Computed values

In7P6Sb in R3m, rhombohedral, neutral native phosphorus interstitial (P_i), 42-atom cell, from the pure elements; r2SCAN+D3(BJ)-ATM (remark: doubtful: it includes the strain energy of another functional's geometry); formation energy: 2.4 eV